Simulation summary

compound & space group & system & functional & result \\
\hline
LiCaAs & Pnma & neutral Ca vacancy & r2SCAN meta-GGA & vacancy-induced Δμ_tot 0.00 μ_B \\
BiZr₂O₂ & I4/mmm & - & r2SCAN+rVV10 & enthalpy of formation -2.43 eV per atom \\
Pt3B & P6322 & (10-10) surface & r2SCAN meta-GGA & vacuum work function 5.38 eV \\
(10-10) ZrNiAl-type LaPtSn surface & - & - & r2SCAN meta-GGA & specific surface energy 1.09 J/m² \\
CdAl4As4S & R3m & - & DD-RSH-CAM with spin-orbit coupling & calculated smallest vertical gap relative to the band gap E_g, both from DD-RSH-CAM 0.22 eV \\
Ag2HgSnTe4 & I-4 & - & r2SCAN+rVV10 & density 6.51 g/cm³; energy relative to competing phases 16 meV per atom; cohesive energy per atom 2.71 eV per atom \\
Ca(SeCN)₂ & C2/c & gap: HSE06, wavelength: 589, thickness: 500 & r2SCAN with independent particles and HSE06's gap, at 589 nm & refractive index at 589 nm (for photon energies below the direct gap) 2.10; optical birefringence at λ = 589 nm (provided ħω is below the direct bandgap) 0.583 \\
CuIn3Al8Sb12 & P1 & (1-10) surface & r2SCAN+rVV10 & specific surface energy 0.75 J/m² \\
Hf₂TaC₂ & C2/c & F at an interstitial site & r2SCAN meta-GGA & binding energy for single-F insertion 3.52 eV; volume occupied by a single inserted F atom 3.5 Å^3; Δμ_tot of the cell upon incorporation of a single F atom 0.00 μ_B \\
Mg₂Ta₃WN₆ & P6₃/mcm & - & r2SCAN meta-GGA & incompressibility 292 GPa \\
(100) Ca₄Sb₂S surface & I-42d & - & r2SCAN+rVV10 & specific surface energy 0.65 J/m² \\
(01-18) SrPb₃S₄ surface & R-3m & - & r2SCAN+rVV10 & specific surface energy 0.38 J/m² \\
(210) KAu₂Bi₄ surface & P4₂/mnm & - & r2SCAN+rVV10 & specific surface energy 0.50 J/m² \\
Pb₂Mn₃O₈ & R-3m & - & HSE06 hybrid DFT & calculated direct band gap 2.93 eV \\
HoSeBr & Pmmn & - & r2SCAN+D3 & exfoliation energy normalised by in-plane area 14.5 meV/Å^2 \\
(010) Ge₃Te₄ surface & P2₁2₁2₁ & - & r2SCAN+rVV10 & specific surface energy 0.30 J/m² \\